Simulation summary

crystal & space group & case & theory & remark & result \\
\hline
zinc antimonite (ZnSb2O4) & P42/mbc & F dopant on an O site, 8h site at (0.14, 0.4, 0) & r2SCAN with HSE06 band edges & - & (-1/0) charge transition level below the CBM 0.27 eV \\
lithium hafnate (Li2HfO3) & C2/c & O vacancy defect, 8f site, fractional coordinates 0.23, 0.42, 0.51 & r2SCAN with HSE06 band edges & - & (-1/0) charge transition level below the CBM 0.24 eV \\
ilmenite-type TiSnO3 & R-3 & interstitial H & r2SCAN+rVV10 with HSE06 band edges & further charges may be stable & (-1/+1) charge transition level below the CBM 0.59 eV \\
WY6O12 & R-3 & Y self-interstitial & DD-RSH-CAM & further charges may be stable & (+1/+2) charge transition level below the CBM 1.68 eV \\
ScWN3 & P21/m & W on Sc's site & r2SCAN with HSE06 band edges & - & (-1/+1) charge transition level below the CBM 0.30 eV \\
rhombohedral BaTiO3 & R3m & Nb on Ti's site & DD-RSH-CAM & further charges may be stable & (0/+1) charge transition level below the CBM 1.51 eV \\
Hf3Ba4O10 & I4/mmm & antisite Hf on the Ba sublattice, Wyckoff 4e, x = 0, y = 0, z = 0.3 & r2SCAN with HSE06 band edges & further charges may be stable & (0/+2) charge transition level below the CBM 0.57 eV \\
strontium titanate (SrTiO3) & R-3c & antisite Ti on the Sr sublattice & DD-RSH-CAM & further charges may be stable; By its imaginary polar vibration the perfect crystal would distort at 0 K, and these numbers are for the undistorted form & (+1/+2) charge transition level below the CBM 1.49 eV \\
Ag3NSeO3 & R3c & antisite O on the N sublattice & r2SCAN with HSE06 band edges & further charges may be stable; Its formation energy is below zero at every Fermi level, so either the crystal takes up this defect in bulk, or a competing phase that would limit it isn't listed & (-1/+1) charge transition level below the CBM 0.49 eV \\
cotunnite-type calcium hydride & Pnma & Gd dopant on a Ca site & r2SCAN with HSE06 band edges & further charges may be stable; 4f levels left out & (0/+1) charge transition level below the CBM 0.31 eV \\
SnTiO4 & Cm & H interstitial & DD-RSH-CAM & further charges may be stable & (0/+1) charge transition level below the CBM 1.22 eV \\
ZnMgO2 & P3m1 & Zn self-interstitial & r2SCAN with HSE06 band edges & further charges may be stable & (+1/+2) charge transition level below the CBM 0.28 eV \\
β-germanium nitride & P63/m & N self-interstitial & r2SCAN with HSE06 band edges & further charges may be stable & (-3/-1) charge transition level below the CBM 0.69 eV \\
SrCu2O4 & I41/a & Cl on O's site & r2SCAN with HSE06 band edges & further charges may be stable & (0/+1) charge transition level below the CBM 0.60 eV \\
scheelite lanthanum niobate & - & F dopant on an O site & r2SCAN with HSE06 band edges & further charges may be stable & (0/+1) charge transition level below the CBM 1.30 eV \\
HfO2 & Pca21 & Ta on Hf's site & r2SCAN with HSE06 band edges & further charges may be stable & (0/+1) charge transition level below the CBM 1.39 eV \\